Calculated properties

rSCAN run on Rb2KNaAu4Se2S2 (space group Imm2) (remark: doubtful: it includes the strain energy of another functional's geometry) finished: E_mix (ref. RbKAu2SeS and RbNaAu2SeS, both Amm2) = 3.955 meV per atom